At the PET-MAD-S 1.6 (machine-learned potential) level, IrAg2CuAl4 [P3m1, trigonal] (-0.8% [11-20] uniaxial strain) (remark: without LO-TO splitting) shows a highest optical phonon frequency at Γ of 372 cm-1.
According to HSE06, Hf2Ge [I4/mcm] (+1% uniaxial strain along [110], other dimensions held) (remark: without LO-TO splitting) has a highest optical phonon frequency at Γ of 249 cm-1.
At the GGA-PBEsol level, CaZn3SSe3 [P3m1] (remark: without LO-TO splitting) shows a highest optical phonon frequency at Γ of 320 cm-1.
At the r²SCAN level, NiPtAl2 [P4/mmm] (remark: without LO-TO splitting) shows a highest optical phonon frequency at Γ of 343 cm-1.
According to GGA-PBEsol, cubic cadmium peroxide (-3.6% (110) biaxial strain) (remark: without LO-TO splitting) has a highest optical phonon frequency at Γ of 877 cm-1.
According to r2SCAN+D3(BJ), alpha-krypton difluoride (at 6 GPa) (remark: without LO-TO splitting) has a highest optical phonon frequency at Γ of 506 cm-1.
According to HISS, β-hafnium molybdate (remark: without LO-TO splitting) has a highest optical phonon frequency at Γ of 1110 cm-1.
According to rVV10, SiHF3 (trifluorosilane) [Cmc2_1, orthorhombic] (at 1.5 GPa) (remark: without LO-TO splitting) has a highest optical phonon frequency at Γ of 2355 cm-1.
At the MACE-MPA-0 (machine-learned potential) level, Ca2Zn3O5 [R3m, rhombohedral] (remark: without LO-TO splitting) shows a highest optical phonon frequency at Γ of 544 cm-1.
At the GGA-PBEsol level, ZrNi2Zn3 [P6/mmm, hexagonal] (remark: without LO-TO splitting) shows a highest optical phonon frequency at Γ of 345 cm-1.
According to EAM (force field), CoPtCu10 [C2/m] (at 3 GPa) (remark: without LO-TO splitting) has a highest optical phonon frequency at Γ of 302 cm-1.
At the GGA-PBEsol level, NbCoMo4 [Cmm2, orthorhombic] (in the NbWMo4 lattice) (remark: without LO-TO splitting) shows a highest optical phonon frequency at Γ of 222 cm-1.
At the r²SCAN level, PbGeSi2O8 [Immm] (remark: without LO-TO splitting) shows a highest optical phonon frequency at Γ of 882 cm-1.
At the GGA-PBEsol level, NbRhCu4 [F-43m, cubic] (at 6 GPa) (remark: without LO-TO splitting) shows a highest optical phonon frequency at Γ of 416 cm-1.
According to GGA-PBEsol, Ti6BAs2 [P-62m] (remark: without LO-TO splitting) has a highest optical phonon frequency at Γ of 605 cm-1.
At the PET-OMAD-S (machine-learned potential) level, HfNi2P2 [P-3m1, trigonal] (remark: without LO-TO splitting) shows a highest optical phonon frequency at Γ of 400 cm-1.